First-principles data

1. gaseous LaH(NMe2)2⁺, doublet, cation of: bis(dimethylamido)hydridolanthanum: ωB97X-D3(BJ) q_Hirshfeld(La) 1.00 e, Hirshfeld charge on the terminal H atom bonded to the central La -0.26 e, algebraically smallest sum of Hirshfeld atomic charges over one N(CH₃)₂ ligand -0.09 e, highest Hirshfeld charge on an NMe2 ligand 0.34 e, Hirshfeld spin density on La -0.01, Hirshfeld spin population of the monatomic H ligand on the central La 0.00